First-principles data

## orthorhombic Al₅PAs₃Sb (Imm2, No. 44), Imm2-type order, 40% pairs of dissimilar atoms
r2SCAN results
energy relative to the Imm2 order with 20% unlike pairs: -1.121 meV/atom